## NiCu6H2 in R-3m
r²SCAN results
ρ(300 K): 3.4 uOhm cm

## tetragonal Be2CoCu in P4/mmm, #123
r²SCAN results
ρ(300 K): 6.4 uOhm cm

## tetragonal ScSn in I41/amd, #141
PBEsol results
ρ(300 K): 21.4 uOhm cm

## tetragonal LaPtSi3 in I4mm, #107
r²SCAN results
ρ(300 K): 21.9 uOhm cm